DFT results

[r2SCAN meta-GGA] orthorhombic Pb3SeTe2(001) slab in Immm, film 6.7 angstroms in thickness: electron work function = 4.67 eV
[HSE06 hybrid DFT] hexagonal Ca5Pb3(10-11) slab in P6_3/mcm, film 13.0 angstroms in thickness: electron work function = 2.75 eV